{"compound": "oxygen vacancy near the interface between amorphous Al2O3 and SnO(001)", "system": "2.7 Å into the SnO from interface 1, total charge 0, reaction: the O vacancy + H2 → 2 H on its cations", "method": "r2SCAN+rVV10", "remark": "one path at one site in one model; not checked against measurements", "EIS − E(site⁰) − E(H2, gas) [eV]": -0.06, "ΔETS vs. neutral site + H2(g) [eV]": 1.00, "final-state energy, EFS, with the bare neutral site and H2 in the gas phase as the energy zero [eV]": 0.08}
{"compound": "V_O near the SiO2/Si(110) interface", "system": "5.0 Å into the amorphous SiO2 from interface 1, total charge 0, reaction: Si-Si + H2 → Si-H + H-Si", "method": "HSE06 hybrid DFT", "remark": "one path at one site in one model; not checked against measurements", "EIS − E(site⁰) − E(H2, gas) [eV]": 0.16, "ΔETS vs. neutral site + H2(g) [eV]": 2.21, "final-state energy, EFS, with the bare neutral site and H2 in the gas phase as the energy zero [eV]": -0.42}
{"compound": "O vacancy near the SiO2/Si0.5Ge0.5(001) interface, with Si0.5Ge0.5 strained to Si", "system": "2.0 Å into the amorphous SiO2 from interface 1, total charge 0, reaction: Si-Si + H2 → Si-H + H-Si", "method": "RPBE", "remark": "one path at one site in one model; may include a change elsewhere in the stack; not checked against measurements", "EIS − E(site⁰) − E(H2, gas) [eV]": 0.59, "ΔETS vs. neutral site + H2(g) [eV]": 2.49, "final-state energy, EFS, with the bare neutral site and H2 in the gas phase as the energy zero [eV]": 0.38}